DFT results

Formula	Symmetry	System	Method	Remark	Result
barium manganese sulfide (Ba2MnS3)	Pnma	(100)-oriented surface, Ba-terminated, with S (out of MnS), Ba, S, Mn (out of MnS) and S beneath, from the bulk band edges	hybrid DFT (HSE06)	-	ionization potential (IP) 3.04 eV
V0.75Mn0.25O2	Pmma	random solid solution	r²SCAN+U	-	mean absolute spin magnetic moment within Mn atomic spheres 2.62 μ_B; mean absolute spin magnetic moment within V atomic spheres 0.82 μ_B
CuAu-type In0.5Ga0.5As	-	Be_Ga–Vac_In pair, chemically ordered alloy	hybrid DFT (HSE06)	Be_Ga–v_In can rearrange into a lower defect; another spin is within 0.1 eV	spin magnetic moment in the -2 charge state 2 μ_B
wurtzite GaN	P63mc	P on N's site next to interstitial F	DFT (r2SCAN)	-	metastable E(+3/+2) - E_VBM 0.51 eV; metastable E(+2/+1) - E_VBM 0.18 eV; metastable E(+1/0) - E_VBM 1.03 eV; metastable E(0/-1) - E_VBM 0.73 eV